DFT results

Q: What does r2SCAN+rVV10 give for a Cs3P2(110) slab [C2/c, monoclinic]?
A: The surface energy per unit area is 0.29 J/m2.

Task: estimate the the study of a defect in HSE06 (with r2SCAN's lattice and size correction) result for Zr-site Mo in ferroelectric orthorhombic ZrO2.
Answer: donor ionisation energy EC − ED calculated with HSE06 2.93 eV, HSE06 defect acceptor level above the VBM 3.82 eV and HSE06 depth of the defect's deepest level from the nearer band edge 2.57 eV

Task: estimate the DFT (r2SCAN) result for BaMg2F6 [Pnma].
Answer: net spin moment 0.00 μB per atom

Task: estimate the DFT (r2SCAN) result for Sn6Rh4Sm [I-42m, tetragonal].
Answer: mean E_vac for a set of vacancies 0.97 eV

Q: What does hybrid DFT (HSE06) give for K2(NO2)(NO3) [P-1]?
A: The calculated electronic band gap is 4.38 eV.

Task: estimate the DFT (r2SCAN) result for Pt2CdH2 [I4/mmm].
Answer: mass per unit volume 14.79 g/cm3, energy relative to competing phases 156 meV/atom, cohesive energy of the solid 3.44 eV atom⁻¹ and DOS at the Fermi level 0.17 per eV per atom

Task: estimate the DFT (r2SCAN) result for the (20-21) surface of Hf4GaN2 [P63/mmc].
Answer: surface energy per unit area 1.94 J/m2

Task: estimate the r2SCANh result for Ag5LaF8 [I-4m2, tetragonal].
Answer: calculated smallest valence-to-conduction band separation at the same k-point 2.46 eV, mass per unit volume 6.45 g/cm3 and energy relative to competing phases 40 meV/atom

Q: What does DFT (r2SCAN) give for RbGeIO6 [P312, trigonal]?
A: The net spin moment is 0.00 μB per atom.

Task: estimate the DFT (r2SCAN) result for an Au2CdGeTe2S2(101) slab [C2, monoclinic].
Answer: molecular H2 adsorption energy (DFT, r2SCAN) -0.08 eV

Q: What does DFT (r2SCAN) give for Sn4Zr3Er2 [P21/c, monoclinic]?
A: The G-modulus is 54 GPa and the Young's modulus of elasticity is 136 GPa.

Task: estimate the r2SCAN+DMFT at 600 K with a fixed double counting, paramagnetic result for L21 MnCo2Sb (double counting: fixed, kelvin: 600).
Answer: DMFT spectral gap in the paramagnetic state 0.0 eV, largest long-lived local moment along one axis in paramagnetic DMFT 3.55 μB and maximum DMFT instantaneous local moment √⟨m_z²⟩ 3.70 μB